First-principles data

compound & symmetry & system & functional & result \\
\hline
Al2BP3 & C222, orthorhombic & - & DFT-PBEsol & density 2.546 g/cm³; mean distance to the nearest neighbour 2.138 Å; lattice constant a 5.112 Å; lattice constant b 15.35 Å; lattice constant c 5.245 Å \\
Sc2Ge2Te5 & P3m1, trigonal & P3m1 ordered phase, 14% dissimilar pairs & rev-vdW-DF2 & density 5.636 g/cm³; mean distance to the nearest neighbour 2.842 Å \\
ordered Hf0.5Ti0.5C & Cm, monoclinic & - & DFT (r2SCAN) & density 9.137 g/cm³; mean distance to the nearest neighbour 2.209 Å; lattice constant a 10.04 Å; lattice constant b 4.507 Å; lattice constant c 6.358 Å; β of the conventional cell 108.4 ° \\
Pb4CCl4 & I4/mmm & - & DFT (r2SCAN) & density 7.171 g/cm³; mean distance to the nearest neighbour 2.826 Å; lattice constant a 5.360 Å; lattice constant c 15.84 Å; mean distance from the Pb site to its first shell of neighbours 2.652 Å \\